Formula, Method, Remark, DC dielectric constant
amorphous Ge49Se30S21, r2SCAN, a learned potential made the glass, 18.9
amorphous Si38N36H26 (density 2.553 g/cm³), r2SCAN, a learned potential made the glass, 7.91
amorphous 76Ta2O5·24Al2O3, r2SCAN, a learned potential made the glass, 15.5
amorphous B41Si40Ti19 oxide, r2SCAN, a learned potential made the glass, 5.23